- rutile TiO2 codoped with 1 In_Ti and 1 P_Ti per 16 f.u., lowest-energy configuration found, relaxed to zero stress, space group Cm: DD-PBE0 on r2SCAN+rVV10 geometries (remark: not checked against measurements) computed E_g 3.09 eV
- Ti5Si3 (space group P6_3/mcm), Sb diffusion via vacancies, from substitutional Sb on the Ti sublattice plus an Ti vacancy, the most stable pair having Sb on an Si site: DFT-r2SCAN (remark: this method missed its lab check; an upper bound) diffusion activation energy at constant vacancy concentration 1.95 eV
- Ru2Al3 (space group I4/mmm), unsupported (101) film with a thickness of 1.86 nm, made, [010] transport at 300 K, 31-atomic-layer slab with two Al-terminated surfaces, each cleaved 0.58 Å above the underlying Al layer, from projections onto atom-centered spheres: DFT-r2SCAN ballistic conductance projected onto layer 7 from the top (Al), normalised to the total 0.7 %, ballistic conductance projected onto layer 8 from the top (Ru), normalised to the total 6.8 %, ballistic conductance projected onto layer 9 from the top (Ru), normalised to the total 6.0 %, ballistic conductance projected onto layer 10 from the top (Al), normalised to the total 0.7 %, ballistic conductance projected onto layer 11 from the top (Al), normalised to the total 0.3 %, ballistic conductance projected onto layer 12 from the top (Al), normalised to the total 0.7 %
- amorphous ternary oxide containing indium and gallium in a mole ratio of 1 to 5, O atom (bonded to 1 In and 3 Ga; to 1 In and 2 Ga without the defect; 3.20 Å from the defect) at interstitial H (charge -1; as a hydroxyl; nearest metals Ga at 2.6 Å, In at 2.7 Å, Ga at 2.8 Å, Ga at 3.1 Å and Ga at 3.2 Å): HSE06 on r2SCAN geometries (remark: such values missed their lab check; a learned potential made the glass; metals trap two of the electrons, and in HSE06 such forms are almost never as stable as charge +1; includes a lasting rearrangement of the glass) electric quadrupole coupling constant C_Q of the O-17 nucleus 3.38 MHz